{"formula": "BaSrZn₂SiSn(112̄0)", "sg": "P3m1", "case": "4.4 Å film", "xc": "r2SCAN meta-GGA", "ionization energy [eV]": 3.1}
{"formula": "BaSe₂S(100)", "sg": "P4̄2₁m", "case": "3.5 Å film", "xc": "HSE06 hybrid DFT", "ionization energy [eV]": 4.8}